Simulation summary

When RuTa₅W₄ (P4/mmm) is calculated with r²SCAN, the a-axis lattice constant is 3.208 angstrom, the unit cell dimension c is 16.11 angstrom, the D_calc is 17.43 g/cm^3, the avg. NN distance r_NN is 2.779 angstrom and the average distance from Ru to its 8 nearest neighbors is 2.774 angstrom.
When In2O3 (Ia-3) is measured, the optical gap is 3.71 eV (bixbyite). We ran mBJ on bixbyite diindium trioxide and found that its computed largest E_g near the Fermi energy is 3.094 eV and its computed E_LUMO − E_HOMO is 3.094 eV.
When In₃Zr(100) surface (I4/mmm) (d_slab = 4.2 Å) is calculated with HSE (remark: doubtful: it includes the strain energy of another functional's geometry), the E_surf is 1.2 J/m2.
When Li_Ge in Cu2Sb-type manganese aluminum germanide (P4/nmm) (substituted fraction x = 1/8) is calculated with GGA-PBEsol, the a-axis lattice constant is 3.817 angstrom, the unit cell dimension c is 5.909 angstrom, the avg. dopant–NN distance (9 neighbors) is 2.554 angstrom and the atomic volume change ΔΩ/Ω_0 is -0.144 %.
Experiment gives bulk Hf2InC (211 MAX phase, P63/mmc) a band gap of 0 eV (a metal, no gap). We ran r²SCAN on a (112̄0)-oriented surface of hafnium indium carbide (Hf₂InC) (R3m) (d_slab = 4.9 Å) and found that its computed band-gap energy is 0.0 eV.
We ran r²SCAN on Br₄Cl₂Rb₂Tc(101) surface (I4/mmm) (d_slab = 5.8 Å) and found that its N(E) within ~0.2 eV of E_F is 1.561 states/eV per atom.
When the (110) surface of Ag4Cu (I4/m) (13.4 Å film) is calculated with GGA-PBEsol, the N(E) within ~0.2 eV of E_F is 0.285 states/eV per atom.
When BeCd2HgTe4 (I-42m) is calculated with HSE, the computed band-gap energy is 1.5 eV.
When Se_S (next to 1 Hf, 1 Sn and 1 Zr) in HfS₈Sn₂Zr (C2/m) (substituted fraction x = 1/16) is calculated with r²SCAN, the a-axis lattice constant is 12.84 angstrom, the b-axis lattice constant is 7.353 angstrom, the unit cell dimension c is 7.371 angstrom, the avg. dopant–NN distance (3 neighbors) is 2.707 angstrom and the atomic volume change ΔΩ/Ω_0 is 0.809 %.
We ran HSE on F₃GaRb (P1̄) and found that its computed E_g (direct) is 6.582 eV.
When Hf_Zr in Ru₇Si₆Zr₄ (Im3̄m) (substituted fraction x = 1/8) is calculated with r²SCAN+SOC, the N(E) within ~0.4 eV of E_F is 0.593 states/eV per atom.
We ran TASK on AlGa₂P₂Sb (Cm) (remark: doubtful) and found that its directional harmonic mean hole mass ⟨1/m_h*⟩⁻¹ is 0.236 m_e.
When GaInPt₄Y₂(101̄0) surface (P3̄m1) (d_slab = 7.7 Å) is calculated with r²SCAN (remark: doubtful), the N(E) within ~0.2 eV of E_F is 0.427 states/eV per atom.
We ran GGA-PBEsol on Cl_Se in Cu₂GePdSe₄ (I4̄2m) (substituted fraction x = 1/16) and found that its N(E) within ~0.4 eV of E_F is 0.481 states/eV per atom.
We ran GGA-PBEsol on a (001)-oriented surface of strontium tellurate (SrTeO₄) (Pbcn) (d_slab = 7.6 Å) and found that its E_surf is 0.9 J/m2.
We ran r²SCAN on a neutral Y vacancy in YNiO3 (R-3c) (40-atom cell) (remark: doubtful: the cell's symmetry or starting geometry may have kept it from a lower structure) and found that its average nearest-neighbor outward relaxation at the defect site is 0.004 angstrom and its maximum atomic displacement in the host lattice is 0.223 angstrom.
When MoW2VSe5Te3 (Pm) is calculated with rev-vdW-DF2, the ΔH_f is -0.4 eV atom⁻¹.
When BaSi₂Zn₂(100) surface (I4/mmm) (d_slab = 4.4 Å) is calculated with r²SCAN, the N(E) within ~0.2 eV of E_F is 0.343 states/eV per atom.
We ran r²SCAN on P_N (next to 3 Nb and 3 V) in N₅Nb₃V₂ (P6̄m2) (substituted fraction x = 1/20) and found that its N(E) within ~0.4 eV of E_F is 0.186 states/eV per atom.
We ran MS1 on MgPbSe₂(100) surface (C2/m) (d_slab = 10.1 Å) and found that its CBM depth below vacuum is 3.6 eV.
We ran r²SCAN on ClF₆K (R3̄) and found that its a-axis lattice constant is 7.348 angstrom, its unit cell dimension c is 7.078 angstrom, its D_calc is 2.838 g/cm^3, its avg. NN distance r_NN is 1.930 angstrom and its average distance from K to its 12 nearest neighbors is 2.864 angstrom.
We ran r²SCAN on Zn_Ga in CuGa₂LiSe₄ (I4̄2m) (substituted fraction x = 1/10) and found that its a-axis lattice constant is 5.542 angstrom, its unit cell dimension c is 11.63 angstrom, its avg. dopant–NN distance (4 neighbors) is 2.459 angstrom and its atomic volume change ΔΩ/Ω_0 is 0.106 %.
When a nanosheet of HfS₄Ti (C2/m) (4L) is calculated with rVV10 (remark: doubtful: the cells may differ in a second way, such as a distortion that only some of them made, so their differences needn't come from the stated change), the CBM depth below vacuum is 5.9 eV.
When Zn_Mg in HfIr₂Mg (P4/mmm) (substituted fraction x = 1/8) is calculated with r²SCAN, the substitution energy is 0.4 eV.